PBE gives MnP-type FeP in Pnma, No. 62 (+4.5% biaxial strain parallel to (001)) a net magnetic moment μ of 0.0 μB/atom.

PBE predicts that HfTi3O8 in P2/m (-2.4% biaxial strain in the (001) plane) has a volume of 11 Å3/atom.

PBE+D3(BJ) gives ordered In$_{0.5}$Ga$_{0.5}$S in P-6m2, No. 187 (+0.75% biaxial strain parallel to (0001)) a total energy per atom referenced to zero strain of 0.716 meV/atom and an average of the two in-plane principal stresses (tension taken as positive) of 0.796 GPa.

WC predicts that Ni2PI in Pmn21 (remark: doubtful: it includes the strain energy of another functional's geometry) has a ΔE$_{f}$ of -0.2 eV/atom.

PBEsol gives Ni$_{2}$AlAs in Pmc2$_{1}$, No. 26 (+1% biaxial strain parallel to (100)) an electronic density of states near the Fermi level (within about 0.2 eV) of 0.359 states/eV per atom, a total energy per atom referenced to zero strain of 1.193 meV/atom and an average of the two in-plane principal stresses (tension taken as positive) of 1.573 GPa.

PET-OMAD-S (machine-learned potential) predicts that TaNb4N5 in R-3m has a Hill shear modulus of 153.6 GPa, a polycrystalline Young's modulus (Hill) of 400.0 GPa, an elastic stiffness c11 of 529.8 GPa, an elastic stiffness c12 of 215.3 GPa, an elastic stiffness c13 of 270.4 GPa and an elastic stiffness c33 of 459.7 GPa.

PBEsol predicts that AuCsBr₂Cl in Cm, #8 (+2% biaxial strain in the (100) plane) has a direction-averaged hole mass m$_{h}$ (harmonic mean) of 0.146 m_0, a total energy per atom referenced to zero strain of 1.931 meV/atom and an average of the two in-plane principal stresses (tension taken as positive) of 0.509 GPa.

PBE0@PBE predicts that cotunnite-type CaH$_{2}$ in Pnma, No. 62 (shear strain of +4.5% between the [001] and [100] directions) has a calculated E$_{gap}$ of 4.8 eV.